First-principles data

r2SCAN+D3(BJ)-ATM predicts that Mg2SnGeN4 [Pc] (remark: doubtful: it includes the strain energy of another functional's geometry) has a formation energy per atom of -0.66 eV/atom.
DFT (r2SCAN) predicts that Ag2TaAsO6 [P-1] has a formation energy per atom of -1.60 eV/atom.
OFR2 gives Ga₃Ru₂Y [#191] a formation energy per atom of -0.44 eV/atom.
PBEsol+D3 gives Mg₂SrAsP [#164] (m/n superlattice, m = 2, n = 2) a formation energy per atom of -1.03 eV/atom.
hybrid DFT (HSE06) predicts that HfTl₂Br₂I₄ [#12] has a formation energy per atom of -1.14 eV/atom.
PET-MAD-S 1.6 (machine-learned potential) gives CaMgSe2 [R3m] a formation energy per atom of -1.81 eV/atom.
N12 predicts that MnIrTe₄ [#10] (remark: doubtful: it includes the strain energy of another functional's geometry) has a formation energy per atom of -0.17 eV/atom.
r2SCAN+rVV10 predicts that ZnAgAu₅ [#123] (remark: doubtful: it includes the strain energy of another functional's geometry) has a formation energy per atom of -0.07 eV/atom.
DFT (PBEsol) predicts that PtZrGe [#11] has a formation energy per atom of -0.60 eV/atom.
DFT (PBEsol) predicts that Ga₂CdSc₃ [#123] has a formation energy per atom of -0.54 eV/atom.
DFT (LDA) gives RhV [#10] (remark: doubtful: it includes the strain energy of another functional's geometry) a formation energy per atom of -0.38 eV/atom.
PET-OMat-S (machine-learned potential) predicts that Pd5Hg [Cmmm] has a formation energy per atom of -0.08 eV/atom.